We ran r²SCAN on Ba₂PdZn₇ (space group P4̄m2) and found that its ħω_p is 4.17 eV, its Fermi velocity vF (rms) is 4.83 ×10⁵ m/s, its resistivity–mean free path product (ρλ) is 15.1 ×10⁻¹⁶ Ω m², its ωp,min is 3.41 eV, its maximum plasma frequency is 4.51 eV and its resistivity scaling figure of merit ρλ for the best axis is 12.9 ×10⁻¹⁶ Ω m².

We ran HSE on Na₂PtTeO₆ (space group P3̄1c) and found that its calculated direct band gap is 4.00 eV, its calculated electronic band gap Eg with SOC included is 3.90 eV and its calculated SOC-corrected minimum direct gap is 3.90 eV.

When CaFe₂Si₂ (space group I4/mmm) is calculated with r²SCAN, the CIE 1976 lightness is 76, the color coordinate a* is -1, the CIELAB b* (+ yellow, − blue) is 4 and the C* is 5.

We ran r²SCAN on MgTi5S10 (space group P-1) and found that its worst-axis ρ0λ is 183 ×10⁻¹⁶ Ω m².

When CaLa₄Bi₅ (space group Immm) is calculated with r²SCAN+rVV10, the mean atoms-in-molecules (AIM) basin volume for Ca is 16.0 Å3, the mean atoms-in-molecules (AIM) basin volume for La is 25.2 Å3 and the mean atoms-in-molecules (AIM) basin volume for Bi is 48.7 Å3.

We ran r²SCAN+rVV10 on C13H14AgF3N2O5S (space group P-1) and found that its per-atom electron population of the occupied N(2p) states is 3.6, its barycentre of the filled part of the N 2p band referenced to the valence band edge Ev is -5.09 eV, its per-atom electron population of the occupied H(1s) states is 0.7, its barycentre of the filled part of the H 1s band referenced to the valence band edge Ev is -6.03 eV, its per-atom electron population of the occupied S(3p) states is 1.4 and its barycentre of the filled part of the S 3p band referenced to the valence band edge Ev is -7.00 eV.

When K₃AsO₃S (space group R3c) is calculated with r²SCAN, the enthalpy of formation is -1.69 eV/atom.

We ran r²SCAN on La3Mg7Pt4 (space group C2/m) and found that its first-neighbor distance r(Mg–Pt) is 2.68 Å and its first-neighbor distance r(La–Pt) is 3.05 Å.

When InRhO₃ perovskite is calculated with r²SCAN, the density ρ is 8.00 g/cm3.

When SrCr10O15 (space group Cmce) is calculated with r²SCAN+U, the compression modulus is 174 GPa.

When NaPbCd₂Cl₈ (space group P2/m) is calculated with r²SCAN+rVV10, the electronic density of states N(EF) with SO coupling is 0.26 per eV per atom.

We ran r²SCAN on WMo14Cr (space group P4/mmm) and found that its first-neighbor distance r(Mo–Cr) is 2.70 Å, its shortest Mo–Mo bond length is 2.71 Å and its first-neighbor distance r(W–Mo) is 2.72 Å.

We ran r²SCAN+rVV10 on CH₄N₄O₂ (space group Fdd2) and found that its enthalpy of formation is -0.27 eV/atom.

When Zr₂Fe₂Si₂C (space group C2/m) is calculated with r²SCAN, the elastic constant C44 is 153 GPa, the elastic constant C55 is 95.4 GPa, the elastic constant C66 is 108 GPa, the elastic constant C15 is 19.3 GPa, the elastic constant C25 is 0.1 GPa and the elastic constant C35 is -15.3 GPa.

When La2YZnTe5 (space group Cmc21) is calculated with r²SCAN+rVV10, the first-neighbor distance r(Zn–Te) is 2.58 Å, the first-neighbor distance r(Y–Te) is 3.05 Å and the first-neighbor distance r(La–Te) is 3.26 Å.

We ran r²SCAN on Gd(SO₃)F (space group P2₁/m) and found that its hole effective mass along a is 1.2 m0, its out-of-plane hole effective mass (⊥ ab) is 8.3 m0 and its hole mass along the b-axis is 23 m0.

We ran r²SCAN on Ti₃S (space group Cmcm) and found that its elastic constant C44 is 77.2 GPa, its elastic constant C55 is 96.0 GPa and its elastic constant C66 is 76.0 GPa.

We ran r²SCAN on CaO2 (space group Cmcm) and found that its splitting of the top two valence bands is 0.00 eV.

We ran r²SCAN on HfNi₃ (space group R3̄m) and found that its mean atomic volume is 12.6 Å³/atom.

When BaAg₂SiTe₂S₂ (space group Fmm2) is calculated with r²SCAN+rVV10, the density ρ is 5.40 g/cm3.

When AlPoI (space group P21/c) is calculated with r²SCAN+rVV10, the mean atomic volume is 37.3 Å³/atom.

When K₇Ag₃O₈ (space group P1) is calculated with r²SCAN, the first-neighbor distance r(Ag–O) is 1.97 Å and the first-neighbor distance r(K–O) is 2.49 Å.

We ran r²SCAN+U on Fe₁₀O₁₁F₉ (space group P1) and found that its mean atomic volume is 10.9 Å³/atom.

We ran r²SCAN on MgCuP (space group P6̄2m) and found that its imaginary part of the interband dielectric function at 3 eV is 23 and its imaginary part of the interband dielectric function at 5 eV is 11.

We ran r²SCAN on Mg4Ag (space group I4/m) and found that its bandwidth of hyperbolic dispersion is 0.00 eV and its mean interband ε″ (800–2500 nm) is 52.

We ran r²SCAN on La₂Nb₂O₅S₂ (space group I4/mmm) and found that its first-neighbor distance r(Nb–O) is 1.89 Å, its first-neighbor distance r(La–O) is 2.58 Å and its first-neighbor distance r(Nb–S) is 2.72 Å.

When CaAg₁₀Al₂ (space group Fmmm) is calculated with r²SCAN, the main component Vzz of the EFG tensor at Ca is -0.30 ×10²¹ V/m², the calcium electric field gradient (EFG) asymmetry parameter is 0.89, the modulus of the calcium nuclear quadrupole coupling e²Qq/h is 0.296 MHz, the position of the highest-frequency peak in the calcium NQR spectrum is 0.058 MHz, the main component Vzz of the EFG tensor at Al is -0.85 ×10²¹ V/m² and the aluminum electric field gradient (EFG) asymmetry parameter is 0.25.

We ran r²SCAN shifted to the HSE06 gap on SrLu2F8 (space group C2/m) and found that its threshold energy for direct absorption of 1 per micrometer is 9.73 eV, its calculated onset energy in excess of the band gap Eg is 0.35 eV, its threshold energy for direct absorption of 10 per micrometer is 10.40 eV, its direct absorption coefficient at 589 nm is 0.00 per μm and its ideal solar cell efficiency for a 0.5 μm thick absorber with direct absorption only is 0.0 %.

When RbTaF₆ (space group R3̄) is calculated with r²SCAN, the mean atomic volume is 16.2 Å³/atom.

We ran r²SCAN+rVV10 on Y₄AsTeSe₂ (space group P2/m) and found that its average Bader charge of Y is 1.70 e, its average Bader charge of As is -2.03 e, its average Bader charge of Te is -1.49 e and its average Bader charge of Se is -1.65 e.

When Mg₂TiSn (space group P4/mmm) is calculated with r²SCAN, the worst-axis ρ0λ is 61.7 ×10⁻¹⁶ Ω m².

We ran r²SCAN on Sr₇Zr(BO₃)₆ (space group R3̄) and found that its mean atoms-in-molecules (AIM) basin volume for Sr is 17.0 Å3, its mean atoms-in-molecules (AIM) basin volume for Zr is 9.8 Å3, its mean atoms-in-molecules (AIM) basin volume for B is 1.6 Å3 and its mean atoms-in-molecules (AIM) basin volume for O is 16.0 Å3.